compound	space group	case	theory	remark	quadrupole coupling eQVzz/h of ²⁷Al [MHz]	net spin on the atom (in its Voronoi cell) [electrons]
wurtzite AlN	P63mc	Zn on Al's site next to a vacancy of Al, charge -1, spin 3/2, about Cs symmetry, nucleus: Al with 4 N at 1.87 to 1.89 Å, 3.75 Å from the atom with the most spin, mean of 2 alike	PBEsol on HSE06 geometries	-	-3.46	0.002
α-Al2O3	#167	interstitial oxygen adjacent to a germanium dopant on an aluminum site (O_i–Ge_Al), charge 0, spin 1/2, about C1 symmetry, nucleus: Al with 7 O at 1.87 to 2.12 Å, 2.01 Å from the atom with the most spin	r2SCAN on HSE06 geometries	this charge is never the stable one	-2.17	-0.006